First-principles data

Sr2SiSe4 in P21/m by PBE -> crystallographic density Dx 4.30 g/cm^3, formation energy with respect to competing phases 5 meV per atom, cohesive energy of the solid 4.00 eV/atom
γ′-TaCo3 by PBE -> crystallographic density Dx 12.36 g/cm^3, formation energy with respect to competing phases 7 meV per atom, cohesive energy of the solid 6.04 eV/atom, total DOS at the Fermi energy 0.83 per eV per atom; vs expt.: density 12.25 g/cm³ (α, Cu3Au type, X-ray density, metastable phase, X-ray diffraction)
bismuth manganese telluride (Bi2Mn2Te5) in No. 164 by r2SCAN -> crystallographic density Dx 6.88 g/cm^3, cohesive energy of the solid 2.86 eV/atom
NiF3 in Fd-3m by r2SCAN+U -> crystallographic density Dx 3.20 g/cm^3, total DOS at the Fermi energy 0.248 per eV per atom
yttrium copper oxide (YCu3O4) in No. 223 by PBE -> crystallographic density Dx 6.33 g/cm^3, cohesive energy of the solid 4.82 eV/atom, total DOS at the Fermi energy 0.46 per eV per atom
NbI2Br2 in No. 8 by r2SCAN+rVV10 -> crystallographic density Dx 5.14 g/cm^3, cohesive energy of the solid 3.33 eV/atom
terbium gallium oxide (Tb3GaO6) in No. 36 by r2SCAN -> crystallographic density Dx 7.95 g/cm^3, formation energy with respect to competing phases -7 meV per atom
cesium rubidium strontium fluoride (CsRbSr2F6) in No. 155 by r2SCAN -> crystallographic density Dx 4.04 g/cm^3, formation energy with respect to competing phases 34 meV per atom, cohesive energy of the solid 4.68 eV/atom
NaMnAsPO7 in P1 by r2SCAN -> crystallographic density Dx 3.87 g/cm^3, formation energy with respect to competing phases 10 meV per atom, cohesive energy of the solid 4.76 eV/atom
cesium potassium arsenide (Cs2KAs) in No. 194 by PBE -> crystallographic density Dx 2.62 g/cm^3, cohesive energy of the solid 1.57 eV/atom, total DOS at the Fermi energy 0.27 per eV per atom
calcium lanthanum nitride (Ca5La2N10) in No. 12 by r2SCAN -> crystallographic density Dx 4.09 g/cm^3, formation energy with respect to competing phases 81 meV per atom, cohesive energy of the solid 4.70 eV/atom, total DOS at the Fermi energy 0.34 per eV per atom
rubidium lutetium scandium oxide (RbLu2ScO5) in No. 187 by r2SCAN+rVV10 -> crystallographic density Dx 7.16 g/cm^3, formation energy with respect to competing phases 44 meV per atom, cohesive energy of the solid 6.64 eV/atom
ullmannite-type BiIrTe by PBE -> crystallographic density Dx 12.16 g/cm^3, formation energy with respect to competing phases -60 meV per atom, cohesive energy of the solid 4.30 eV/atom; vs expt.: BiIrTe (pyrite type, Pa-3): density 12.79 g/cm³ (298 K, X-ray density)
iron palladium boride (Fe5Pd3B) in No. 189 by PBE -> crystallographic density Dx 8.97 g/cm^3, formation energy with respect to competing phases 213 meV per atom, cohesive energy of the solid 4.60 eV/atom, total DOS at the Fermi energy 0.80 per eV per atom
scandium zirconium aluminum silicide (Sc4ZrAlSi4) in No. 63 by PBE -> crystallographic density Dx 3.66 g/cm^3, formation energy with respect to competing phases 53 meV per atom, cohesive energy of the solid 5.18 eV/atom, total DOS at the Fermi energy 0.66 per eV per atom
erbium palladium silicide (ErPd2Si) in No. 62 by PBE -> crystallographic density Dx 9.68 g/cm^3, formation energy with respect to competing phases -50 meV per atom, total DOS at the Fermi energy 0.35 per eV per atom
strontium gallium niobium oxide (Sr2GaNbO6) in No. 87 by r2SCAN -> crystallographic density Dx 5.88 g/cm^3, formation energy with respect to competing phases -28 meV per atom, cohesive energy of the solid 5.97 eV/atom
LuThPt2 in Pmn21 by r2SCAN -> crystallographic density Dx 14.66 g/cm^3, cohesive energy of the solid 6.74 eV/atom, total DOS at the Fermi energy 0.733 per eV per atom
calcium zinc fluoride (CaZn2F6) in No. 193 by r2SCAN -> crystallographic density Dx 4.01 g/cm^3, cohesive energy of the solid 4.25 eV/atom
CoIBr in P3m1 by r2SCAN+U+rVV10 -> crystallographic density Dx 5.25 g/cm^3, formation energy with respect to competing phases 24 meV per atom
calcium manganese bromide (CaMnBr4) in No. 43 by r2SCAN+U+rVV10 -> crystallographic density Dx 3.94 g/cm^3, formation energy with respect to competing phases 37 meV per atom
Nb2W3Si3 in I4/m by PBE -> crystallographic density Dx 11.27 g/cm^3, formation energy with respect to competing phases -8 meV per atom, cohesive energy of the solid 7.00 eV/atom, total DOS at the Fermi energy 0.55 per eV per atom
platinum tin iodide (PtSnI6) in No. 146 by PBE -> crystallographic density Dx 5.16 g/cm^3, formation energy with respect to competing phases 19 meV per atom, cohesive energy of the solid 2.35 eV/atom
lanthanum yttrium cobalt oxide (LaYCo2O6) in No. 8 by r2SCAN+U -> crystallographic density Dx 6.88 g/cm^3